Simulation summary

tungsten-doped SnO2 (space group P42/mnm) with 6.25% of the tin substituted (1.7×10²¹ dopant atoms/cm³), periodically doped with neutral impurities, r2SCAN cell parameters from before doping, excluding SOC by LAK on r²SCAN geometries (remark: not checked against measurements; dopant states pin the Fermi level, so the carrier count is an estimate) -> mean energy of the second-lowest majority-spin W d level in the conduction band (above the valence band edge) 4.02 eV, bottom of the second-lowest majority-spin W d level in the conduction band (above the valence band edge) 3.90 eV, top of the second-lowest majority-spin W d level in the conduction band (above the valence band edge) 4.06 eV, filling of the second-lowest majority-spin W d level in the conduction band 0.0 %, share on W of the second-lowest majority-spin W d level in the conduction band 71 %